First-principles data

ZrGeSe3S in Cmc21 by r²SCAN+rVV10 => vibrational Helmholtz free energy at 50 K 32 meV atom⁻¹, vibrational Helmholtz free energy at 100 K 28 meV atom⁻¹, vibrational Helmholtz free energy at 200 K 9 meV atom⁻¹, vibrational Helmholtz free energy at 298 K -20 meV atom⁻¹, vibrational Helmholtz free energy at 600 K -153 meV atom⁻¹, vibrational Helmholtz free energy at 1000 K -389 meV atom⁻¹